Computed values

Q: What does optB86b-vdW on r²SCAN geometries give for Cu impurity in vanadium(III) nitride (P-6m2) (rich conditions defined by equilibrium with the elemental solids or by vacancy formation energies falling to zero, other intermetallic or compound phases disregarded) (remark: the same calculation in r2SCAN missed its lab check; this route is in doubt)?
A: The activation energy for V-vacancy-mediated diffusion at equilibrium under V-rich conditions, referenced to the most stable site is 6.71 eV, the equilibrium activation energy Q for diffusion via N vacancies in the V-rich limit, measured from its lowest-energy site is 4.59 eV, the equilibrium activation energy Q for diffusion via V vacancies in the N-rich limit, measured from its lowest-energy site is 3.97 eV and the activation energy for N-vacancy-mediated diffusion at equilibrium under N-rich conditions, referenced to the most stable site is 12.79 eV.